Simulation summary

1. Ta-Co compound TaCo (P6₃/mmc): r2SCAN color coordinate L* 80, CIELAB a* 1, b* coordinate in CIELAB colour space 3, C* value in CIELAB color space 3
2. Ba-Au-Zn-Ga compound Ba₂AuZn₄Ga₃ (P4̄m2): r2SCAN color coordinate L* 82, CIELAB a* 1, b* coordinate in CIELAB colour space 7, C* value in CIELAB color space 7